Calculated properties

Crystal & Space group & System & Method & Calculated VBM–CBM gap [eV] \\
\hline
PtInSn & F-43m & +3.6% uniaxial strain along [001], other dimensions held & r2SCAN & 0.00 \\